Computed values

| crystal | case | functional | remark | CBM depth below vacuum [eV] |
|---|---|---|---|---|
| GeSnI$_{4}$ | 2D slab, in-plane strain: +1.5%, biaxial | DFT-PBE | - | 4.11 |
| Hf2Se3S | sheet, -0.8% uniaxial strain along a shortest lattice vector | revTPSS | - | 5.08 |
| hafnium disulfide | 2D slab | RPBE | - | 5.13 |
| molybdenum disulfide | 2D slab, uniaxial strain of +2% parallel to the shortest primitive vector | DFT-r2SCAN | - | 4.48 |
| GeSnSSe$_{3}$ | 2D slab, in the TiSnSSe$_{3}$ lattice | DFT-r2SCAN | doubtful | 5.48 |
| HfSSe | 2D slab | optB88-vdW | - | 5.13 |
| CaZnCl$_{4}$ | 2D slab | revPBE+D3 | - | 3.66 |
| BiSbTe$_{3}$ | 2D slab, in-plane strain: +6%, biaxial | DFT-PBE | - | 5.21 |
| Zr2SSe3 | sheet | DFT (LDA) | - | 5.48 |
| bismuth telluride | 2D slab | DFT-PBE | - | 4.52 |
| SbBiSe$_{2}$Te | 2D slab | MS2 | doubtful | 4.29 |
| SbSBr | sheet | HSEsol | - | 5.35 |
| ZnPb$_{2}$O$_{3}$ | 2D slab | DFT-PBE | - | 2.18 |
| In$_{3}$GaTe$_{2}$Se$_{2}$ | 2D slab | DFT (LDA) | doubtful | 4.54 |
| Hf3S4Se2 | sheet, +1.5% biaxial strain in its plane | HSE06@PBE | - | 4.54 |
| tin monoxide | 2D slab | DFT-HSE06 | - | 2.10 |
| SnCdSe$_{2}$ | 2D slab, uniaxial strain of +1.5% parallel to the shortest primitive vector | DFT-PBEsol | doubtful | 4.15 |
| germanium selenide | 2D slab | PW91 | - | 3.46 |
| WMoO$_{6}$ | 2D slab | DFT-r2SCAN | doubtful | 7.95 |
| SnGeSe$_{4}$ | 2D slab, in-plane strain: -1.2%, biaxial | DFT-PBEsol | - | 5.44 |
| WMoS$_{2}$Te$_{2}$ | 2D slab, in-plane strain: +2%, biaxial | HSE06@PBE | - | 3.80 |
| W$_{2}$S$_{3}$Se | 2D slab | optB88-vdW | doubtful | 4.27 |
| BiSb$_{3}$Se$_{6}$ | 2D slab | DFT (LDA) | - | 5.23 |
| WMoSeS$_{2}$Te | 2D slab, uniaxial strain of -0.8% parallel to the shortest primitive vector | rSCAN | doubtful | 4.60 |
| BiSb$_{3}$Se$_{2}$Te$_{4}$ | 2D slab, uniaxial strain of +1% parallel to the shortest primitive vector, no Poisson relaxation | DFT-PBEsol | - | 4.53 |
| WSSe | 2D slab | HSE06@PBE | - | 3.44 |
| GeSb2S4 | sheet | MS2 | doubtful | 5.85 |
| Bi$_{2}$Sb$_{2}$Te$_{3}$Se$_{3}$ | 2D slab | HSE06@PBE | - | 4.71 |
| HgZnCl$_{4}$ | 2D slab | PBE+D3 | - | 5.02 |
| ZrSSe | 2D slab | rev-vdW-DF2 | doubtful | 5.46 |
| Sb$_{2}$Se$_{2}$Te | 2D slab, in-plane strain: -1.5%, biaxial | HSE06@PBE | - | 4.27 |
| chromium oxybromide | 2D slab, in-plane strain: -1.5%, biaxial | DFT-PBEsol | - | 4.61 |